{"formula": "RhRuF₆", "sg": "P312", "xc": "r²SCAN", "Vzz(Rh) [×10²¹ V/m²]": -0.182, "asymmetry parameter η of the Rh EFG tensor": 0.08, "Vzz(Ru) [×10²¹ V/m²]": 18.4, "asymmetry parameter η of the Ru EFG tensor": 0.01, "magnitude of the Ru quadrupole coupling constant [MHz]": 204, "highest-frequency Ru NQR line [MHz]": 61.3}